Crystal; Symmetry; System; Theory; Calculated energy band gap [eV]
O1-NiO2; P-3m1, no. 164; -; HSE06+D3(BJ); 2.35
Al5 In1 N6; P3m1, no. 156; -; TPSSh; 2.14
Au1 Ti2; I4/mmm, no. 139; -; vdW-DF-cx; 0.00
Ac1 K2 Sc1 Se4; P2/m, no. 10; using the K2AcYSe4 cell parameters; HSE06; 2.75
Al2 Mo3 W3; R32, no. 155; -; rev-vdW-DF2; 0.00
In5Ga3As8; R3m; on the lattice of In5Ga3P8; LDA; 0.00
HP1-SiS2; P21/c, no. 14; +1.6% strain applied along the [010] axis; LDA; 2.65
TiGaSi; Cmcm; -; HSE12; 0.00